First-principles data

Al2AsIn3Sb4 (C2, No. 5) | HSE06 hybrid DFT | calculated lowest direct band-gap energy E_dir 0.992 eV | hole conductivity effective mass (directional harmonic mean) 0.130 m_0
AtK2LaO6 (Fm-3m, No. 225) | HSE06 hybrid DFT | calculated lowest direct band-gap energy E_dir 2.681 eV